First-principles data

Q: What does Stillinger-Weber (force field) give for tetragonal ordered Hg₀.₅Zn₀.₅Se₀.₇₅Te₀.₂₅ (P-4m2, #115)?
A: The G_VRH is 19.35 GPa, the Hill Young's modulus EH is 52.07 GPa, the C11 is 85.68 GPa, the C12 is 38.14 GPa, the C13 is 45.35 GPa and the C33 is 75.74 GPa.

Task: estimate the LDA result for MgHfIrAl (F-43m).
Answer: volume per atom 16 A^3/atom

Q: What does PET-OMAD-S (machine-learned potential) give for orthorhombic InGa₂P₃ (Imm2, #44)?
A: The G_VRH is 37.23 GPa, the Hill Young's modulus EH is 95.51 GPa, the Poisson's ratio (Voigt–Reuss–Hill average) is 0.283, the empirical Vickers hardness estimate is 5.622 GPa, the polycrystalline longitudinal sound velocity is 5.275 km/s and the polycrystalline transverse sound velocity is 2.904 km/s.

Task: estimate the PBEsol result for NiIn2 (Fm-3m).
Answer: volume per atom 19 A^3/atom

Task: estimate the HSE06 result for orthorhombic titanium monotelluride (Pnma, #62) (on the lattice of ZrTe).
Answer: DOS near EF (about ±0.4 eV) 0.394 states/eV per atom

Task: estimate the HSE06 result for Sr4Sn2TeSe5 (C2/m).
Answer: calculated band-gap energy 1.9 eV

Task: estimate the PBEsol result for tetragonal CuBiOTe (P4/nmm, #129) (+1.5% uniaxial strain along [100], other dimensions held) (remark: without LO-TO splitting).
Answer: maximum zone-center phonon frequency (no LO-TO splitting) 369 cm-1

Q: What does r2SCAN give for trigonal KSrRhF₆ (P312, #149) (+1% biaxial strain in the (11-20) plane)?
A: The elastic strain energy is 0.582 meV/atom and the half-trace of the in-plane stress tensor (compression negative) is 0.560 GPa.